First-principles data

Compound & Symmetry & Theory & Remark & Electronic heat conductivity λ_e at room temperature by the Wiedemann–Franz–Lorenz law [W/m-K] & B/G ratio & Longitudinal elastic wave velocity (v_l) [km s⁻¹] & Transverse speed of sound [km s⁻¹] & Debye sound velocity v_D [km s⁻¹] & θ_Debye [K] & Theoretical minimum κ_L [W/m-K] & experiment \\
\hline
AlNiLu & P6̄2m, #189 & r²SCAN & metallic, and in good metals electrons carry most of the heat & 27 & 2.90 & 4.33 & 2.10 & 2.36 & 274 & 0.72 & Debye temperature = 247 K (calorimetric, heat capacity) \\